Computed values

Q: What does rev-vdW-DF2 give for cyclo[CH₂CH₂CH₂CH₂CH₂]/RhSi(011) (MnP type, Si termination, axes b < a < c)?
A: The zero-point energy change on adsorption (ΔZPE) is -0.02 eV, the net QTAIM charge on the adsorbate is -0.03 e, the work-function difference between the surface with and without the adsorbate, one adsorbate per 1.58 nm² is -0.22 eV and the maximum harmonic vibrational wavenumber of the adsorbate is 2991 cm^-1.

Q: What does rev-vdW-DF2 give for CH₃CCH on the (110) surface of molybdenum?
A: The zero-point energy change on adsorption (ΔZPE) is 0.04 eV, the net QTAIM charge on the adsorbate is -1.11 e, the work-function difference between the surface with and without the adsorbate, one adsorbate per 1.12 nm² is -0.41 eV and the maximum harmonic vibrational wavenumber of the adsorbate is 2988 cm^-1.

Task: estimate the rev-vdW-DF2 result for adsorbed C₂H₄ on Si-terminated Mo₅Si₃(110).
Answer: zero-point energy change on adsorption (ΔZPE) 0.07 eV, net QTAIM charge on the adsorbate -1.17 e, work-function difference between the surface with and without the adsorbate, one adsorbate per 1.01 nm² -0.43 eV and maximum harmonic vibrational wavenumber of the adsorbate 3013 cm^-1

Task: estimate the rev-vdW-DF2 result for Zn(C₂H₅)₂ on the (111) surface of iridium (remark: some starts fell apart, so it may be short-lived).
Answer: zero-point energy change on adsorption (ΔZPE) -0.03 eV, net QTAIM charge on the adsorbate 0.27 e, work-function difference between the surface with and without the adsorbate, one adsorbate per 1.03 nm² -1.30 eV and maximum harmonic vibrational wavenumber of the adsorbate 2981 cm^-1

Task: estimate the rev-vdW-DF2 result for H₂ on the (111) surface of copper.
Answer: zero-point energy change on adsorption (ΔZPE) 0.02 eV, net QTAIM charge on the adsorbate -0.01 e, work-function difference between the surface with and without the adsorbate, one adsorbate per 0.9 nm² -0.03 eV and maximum harmonic vibrational wavenumber of the adsorbate 4266 cm^-1

Task: estimate the rev-vdW-DF2 result for HCN on the Si-terminated PtSi(011) surface (axes b < a < c).
Answer: zero-point energy change on adsorption (ΔZPE) 0.07 eV, net QTAIM charge on the adsorbate -1.19 e, work-function difference between the surface with and without the adsorbate, one adsorbate per 1.58 nm² -0.10 eV and maximum harmonic vibrational wavenumber of the adsorbate 2952 cm^-1

Task: estimate the rev-vdW-DF2 result for CH₃CH(CH₃)CHC(CH₃)CH₃ on the (101̄1) surface of ruthenium.
Answer: zero-point energy change on adsorption (ΔZPE) -0.07 eV, net QTAIM charge on the adsorbate -0.23 e, work-function difference between the surface with and without the adsorbate, one adsorbate per 0.93 nm² -1.16 eV and maximum harmonic vibrational wavenumber of the adsorbate 3039 cm^-1

Task: estimate the rev-vdW-DF2 result for surface-bound CH₃Br on silicon-terminated C54-TiSi₂(111).
Answer: zero-point energy change on adsorption (ΔZPE) 0.01 eV, net QTAIM charge on the adsorbate -0.03 e, work-function difference between the surface with and without the adsorbate, one adsorbate per 1.36 nm² -0.44 eV and maximum harmonic vibrational wavenumber of the adsorbate 3106 cm^-1

Task: estimate the rev-vdW-DF2 result for 1,3-CHD/Rh(211) (chd: 1,3-cyclohexadiene).
Answer: zero-point energy change on adsorption (ΔZPE) 0.01 eV, net QTAIM charge on the adsorbate -0.05 e, work-function difference between the surface with and without the adsorbate, one adsorbate per 1.07 nm² -0.76 eV and maximum harmonic vibrational wavenumber of the adsorbate 3065 cm^-1

Q: What does rev-vdW-DF2 give for adsorbed NO on the Ru/Si-terminated (110) surface of CsCl-type RuSi?
A: The zero-point energy change on adsorption (ΔZPE) is 0.08 eV, the net QTAIM charge on the adsorbate is -0.27 e, the work-function difference between the surface with and without the adsorbate, one adsorbate per 0.97 nm² is -0.08 eV and the maximum harmonic vibrational wavenumber of the adsorbate is 1799 cm^-1.

Task: estimate the rev-vdW-DF2 result for H2 adsorbed on Sc/Si-terminated ScSi(010) (axes c < a < b).
Answer: zero-point energy change on adsorption (ΔZPE) 0.08 eV, net QTAIM charge on the adsorbate -0.09 e, work-function difference between the surface with and without the adsorbate, one adsorbate per 1.16 nm² -0.05 eV and maximum harmonic vibrational wavenumber of the adsorbate 3824 cm^-1

Task: estimate the rev-vdW-DF2 result for Al(CH3CH(CH2)CH3)2(EtCp) adsorbed on Al/Ni-terminated NiAl(110) (remark: some starts fell apart, so it may be short-lived).
Answer: zero-point energy change on adsorption (ΔZPE) -0.06 eV, net QTAIM charge on the adsorbate -0.13 e, work-function difference between the surface with and without the adsorbate, one adsorbate per 1.64 nm² -0.43 eV and maximum harmonic vibrational wavenumber of the adsorbate 3125 cm^-1